Calculated properties

Formula, Space group, Method, Result
Cu₂ZnSiSe₂S₂, No. 42, r²SCAN, second-order elastic constant C44 44.4 GPa; second-order elastic constant C55 48.1 GPa; second-order elastic constant C66 21.5 GPa
TiNiIn, No. 194, r²SCAN, second-order elastic constant C11 225 GPa; second-order elastic constant C12 123 GPa; second-order elastic constant C13 82.9 GPa; second-order elastic constant C33 216 GPa; second-order elastic constant C44 63.3 GPa
La₂NiTiS₅, No. 36, r²SCAN, second-order elastic constant C11 157 GPa; second-order elastic constant C12 50.3 GPa; second-order elastic constant C13 56.5 GPa; second-order elastic constant C22 118 GPa; second-order elastic constant C23 58.6 GPa; second-order elastic constant C33 136 GPa
K3GaS3, P21/c, r2SCAN+rVV10, second-order elastic constant C11 41.7 GPa; second-order elastic constant C12 11.6 GPa; second-order elastic constant C13 21.5 GPa; second-order elastic constant C22 31.5 GPa; second-order elastic constant C23 14.8 GPa; second-order elastic constant C33 47.8 GPa
PrPdIn, P-62m, r²SCAN, second-order elastic constant C11 114 GPa; second-order elastic constant C12 63.7 GPa; second-order elastic constant C13 77.8 GPa; second-order elastic constant C33 96.9 GPa; second-order elastic constant C44 40.7 GPa
V₃Mo₂, No. 166, r²SCAN, second-order elastic constant C11 317 GPa; second-order elastic constant C12 175 GPa; second-order elastic constant C13 191 GPa; second-order elastic constant C33 278 GPa; second-order elastic constant C44 95.5 GPa; second-order elastic constant C14 29.5 GPa
C₁₅H₁₄O₃, No. 7, r2SCAN+rVV10, second-order elastic constant C46 0.5 GPa
CuC₂N₈·H₂O, No. 15, r²SCAN, second-order elastic constant C46 -10.9 GPa